Simulation summary

PBEsol on r2SCAN geometries gives vacancy-assisted iridium migration in tungsten (W) in Pm-3n (on the W sublattice, in a pair with one W vacancy) (remark: not checked against measurements) a migration barrier in all three dimensions of 3.40 eV, a maximum saddle-point energy of the dopant-moving jumps, with the lowest dopant–vacancy pair as zero of 3.38 eV and a binding energy of the solute–vacancy pair (positive values mean binding) of 0.30 eV.
r2SCAN predicts that nickel interstitial migration in cubic boron arsenide (path: the lowest for long-range travel, charge 0) (remark: not checked against measurements) has an E_mig of 1.07 eV, a pressure derivative of the migration barrier, dE_m/dP of 1.1 Å^3, a strain derivative of the migration barrier for biaxial strain in the (001) plane (tensile positive) of -15 meV/%, a min. dE_m/dε over orientations (uniaxial stress ∥ [110], tensile ε > 0) of -16 meV/% and a highest change in migration barrier per unit tensile strain over all orientations, uniaxial stress along [110] of 1 meV/%.
optB86b-vdW on r2SCAN geometries predicts that vacancy-assisted iridium migration in niobium (Nb) in Im-3m (on the Nb sublattice, in a pair with one Nb vacancy) (remark: not checked against measurements) has a migration barrier in all three dimensions of 1.87 eV, a maximum saddle-point energy of the dopant-moving jumps, with the lowest dopant–vacancy pair as zero of 1.87 eV and a binding energy of the solute–vacancy pair (positive values mean binding) of 0.24 eV.
r2SCAN predicts that vanadium interstitial migration in Ti2CN in I4_1/amd (ordered phase of the alloy) (remark: not checked against measurements) has a migration energy along [100] of 0.66 eV, a migration barrier in all three dimensions of 1.01 eV and a formation energy of the highest transition state for V migration, referenced to bulk V of 8.09 eV.
PBEsol on r2SCAN geometries gives iridium interstitial migration in TiAlN2 in I4_1/amd (ordered phase of the alloy) (remark: not checked against measurements) a migration energy along [100] of 2.00 eV, a migration barrier in all three dimensions of 2.12 eV and a formation energy of the highest transition state for Ir migration, referenced to bulk Ir of 11.39 eV.
r2SCAN gives vacancy-assisted scandium migration in ruthenium monosilicide (RuSi) in Pm-3m (on the Si sublattice, in a pair with one Si vacancy) (remark: not checked against measurements; activation energies built on it missed their lab check) a migration barrier in all three dimensions of 3.44 eV and a maximum saddle-point energy of the dopant-moving jumps, with the lowest dopant–vacancy pair as zero of 3.44 eV.
PBEsol on r2SCAN geometries gives vacancy-assisted gold migration in Ru2Al3 in I4/mmm (initial configuration Au on Al site plus V(Al), ground-state pair has Au shifted to the Ru site) (remark: not checked against measurements; an upper bound; activation energies built on it missed their lab check) an in-plane migration barrier, (001) plane of 1.18 eV, an upper bound on the migration barrier for three-dimensional diffusion of 2.56 eV and a maximum saddle-point energy of the dopant-moving jumps, with the lowest dopant–vacancy pair as zero of 0.27 eV.
optB86b-vdW on r2SCAN geometries gives vacancy-assisted zinc migration in trinickel silicide (Ni3Si) in Pm-3m (on the Ni sublattice, in a pair with one Ni vacancy) (remark: not checked against measurements; an upper bound; activation energies built on it missed their lab check) a migration barrier in all three dimensions of 0.98 eV and a maximum saddle-point energy of the dopant-moving jumps, with the lowest dopant–vacancy pair as zero of 0.57 eV.
PBEsol gives diffusion of the pair of substitutional Al and a vacancy on Ti sites along the Σ11 (113)[1-10] symmetric tilt grain boundary in rock-salt TiN (remark: not checked against measurements; not relaxed in its magnetic state) a migration barrier along [1-10] of 2.43 eV, a lowest-direction migration energy relative to bulk of -1.51 eV and a migration barrier in the easiest direction minus the bulk's, plus the segregation energy of -2.37 eV.
RPBE on r2SCAN geometries gives Cd migration by the vacancy mechanism in TaN in P-6m2 (on N's site, paired with a vacancy of N) (remark: not checked against measurements; a structure wasn't relaxed in its final electronic state; activation energies built on it missed their lab check) an in-plane migration barrier, (001) plane of 3.46 eV, an upper bound on the migration barrier for three-dimensional diffusion of 4.00 eV and a maximum saddle-point energy of the dopant-moving jumps, with the lowest dopant–vacancy pair as zero of 1.46 eV.
RPBE on r2SCAN geometries gives vanadium interstitial migration in niobium monocarbide (NbC) in Fm-3m (remark: not checked against measurements; the ideal crystal is unstable in this method) a migration barrier in all three dimensions of 1.01 eV and a formation energy of the highest transition state for V migration, referenced to bulk V of 7.19 eV.
r2SCAN predicts that the Si vacancy on Si-terminated C11b MoSi2(112) (top atoms shifted to the lowest form found in the cut's own cell) (remark: this method missed its lab check on pure metals' adatoms; may depend on the cell's size; this form of the face wouldn't be stable in equilibrium) has a migration barrier along [11-1] of 1.04 eV and a migration barrier perpendicular to [11-1] of 0.24 eV.
optB86b-vdW on r2SCAN geometries gives vacancy-assisted rhodium migration in platinum dialuminide (PtAl2) in Fm-3m (on the Al sublattice, in a pair with one Al vacancy) (remark: not checked against measurements; activation energies built on it missed their lab check) a migration barrier in all three dimensions of 1.98 eV and a maximum saddle-point energy of the dopant-moving jumps, with the lowest dopant–vacancy pair as zero of 2.02 eV.
r2SCAN predicts that magnesium interstitial migration in Ta4N5 in I4/m (remark: not checked against measurements; a lower path may be missing) has a migration energy along [001] of 4.48 eV, an upper bound on the migration barrier for three-dimensional diffusion of 5.05 eV and a formation energy of the highest transition state for Mg migration, referenced to bulk Mg of 4.08 eV.
HSE06 predicts that palladium interstitial migration in cubic gallium phosphide (path: the lowest for long-range travel, charge 0) (remark: not checked against measurements) has an E_mig of 0.40 eV, a pressure derivative of the migration barrier, dE_m/dP of 2.7 Å^3, a lowest slope of migration energy vs. tensile biaxial strain in the (001) plane among hop orientations of -19 meV/%, a strain derivative of the migration barrier for biaxial strain in the (001) plane (tensile positive), maximum over orientations of -13 meV/%, a min. dE_m/dε over orientations (uniaxial stress ∥ [110], tensile ε > 0) of -21 meV/% and a highest change in migration barrier per unit tensile strain over all orientations, uniaxial stress along [110] of 8 meV/%.
optB86b-vdW on r2SCAN geometries gives vacancy-assisted vanadium migration in nickel monoaluminide (NiAl) in Pm-3m (on the Ni sublattice, in a pair with one Ni vacancy) (remark: not checked against measurements; an upper bound; activation energies built on it missed their lab check) a migration barrier in all three dimensions of 2.58 eV and a maximum saddle-point energy of the dopant-moving jumps, with the lowest dopant–vacancy pair as zero of 2.24 eV.